DFT results

Dy6TeO12 (R-3, #148) by r2SCAN → effective mass of holes in the a–b plane 2.8 m_0, hole effective mass along the c axis 11 m_0
Na5InBr6 (sodium indium bromide) (C2/m, #12) by r²SCAN+rVV10 → m*h (∥ [101]) 1.1 m_0, hole effective mass along the b axis 6.6 m_0, m*h (∥ [10−1]) 19 m_0